BiSO3F (P21/m), (010) surface, 3.5 Å film | LDA | CBM depth below vacuum 4.36 eV
Mg2V2O7 (magnesium pyrovanadate) (C2/m), (110) surface plane, 15.1 Å slab | PBEsol | CBM depth below vacuum 4.80 eV
ZnCd2MgS4 (R3m), (11-20) surface plane, 10.0 Å slab | r2SCAN | CBM depth below vacuum 3.80 eV
WSTe, sheet | HSE06 | CBM depth below vacuum 3.57 eV
AlAsSiS (P3m1), freestanding sheet, layer number N = 1 | MS-PBEl (remark: doubtful) | CBM depth below vacuum 3.81 eV
wurtzite copper hydride, (11-20) surface plane, 5.7 Å slab | LDA | CBM depth below vacuum 3.79 eV
CdMgSSe (Pmc21), (010) surface plane, 21.5 Å slab | HISS | CBM depth below vacuum 3.95 eV
SrPS4 (P-1), (001) surface plane, 14.9 Å slab | HSE12 | CBM depth below vacuum 3.02 eV
VNICl3, sulfur replacing chlorine (site 3 of 3) in a sheet, 8.33% S doping | LDA (remark: doubtful) | CBM depth below vacuum 6.07 eV
Zn2RbCsP2 (P-3m1), (11-20) surface plane, 10.2 Å slab | HISS | CBM depth below vacuum 1.82 eV
In2ZnGeN4 (I-42m), (100) surface plane, 7.1 Å slab | HSE06 | CBM depth below vacuum 6.06 eV
RaF2 (radium fluoride) (Fm-3m), (111) surface plane, 11.0 Å slab | mBEEF | CBM depth below vacuum 1.26 eV